Calculated properties

reaction Ru(EtCp)2* → Ru(EtCp)* + (EtCp)* on Ru(0001) precovered with 1.3 (EtCp) per nm², surface cell area 1.59 nm² / optB88-vdW//rev-vdW-DF2 (remark: the same calculation in rev-vdW-DF2 missed its lab check on clean surfaces' barriers; the clean surface's value is doubtful; DFT didn't follow the whole path) / transition-state energy relative to that on the clean surface, both referenced to the gas phase: 0.02 eV
the reaction N2H4* → 2 NH2* on Mo(110) precovered with 2.3 (Cp) per nm², 1.75 nm² cell / rev-vdW-DF2 (remark: this method missed its lab check on clean surfaces' barriers; the clean surface's cell may differ in width) / transition-state energy relative to that on the clean surface, both referenced to the gas phase: 0.39 eV